First-principles data

4H-silicon carbide, silicon–carbon divacancy (V_Si–V_C), 4H polytype, q = -1, S = 1/2, kk configuration on C and Si sites, near-Cs symmetry; r2SCAN on HSE06 geometries; combined contribution of all carbon atoms to the net spin magnetisation 0.98 electrons; combined contribution of all silicon atoms to the net spin magnetisation 0.02 electrons